HSE06 on r2SCAN geometries run on InGaZnO₄ in the amorphous state, Ga atom (bonded to 5 O; 3.12 Å from the defect) at interstitial H (charge -1; as a hydroxyl; nearest metals In at 2.6 Å, Zn at 2.6 Å, Ga at 2.7 Å, In at 2.7 Å and In at 2.7 Å) (remark: such values missed their lab check; a learned potential made the glass; metals trap two of the electrons, and in HSE06 such forms are almost never as stable as charge +1) finished: ⁷¹Ga quadrupolar coupling constant C_Q = 11.8 MHz